M-type hexaferrite CaFe12O19: calculated and measured properties

Curie temperature
- calculated, r2SCAN linear response, Monte Carlo: 756 K
- experiment: 445 °C, or 718 K (M-type hexagonal ferrite (magnetoplumbite))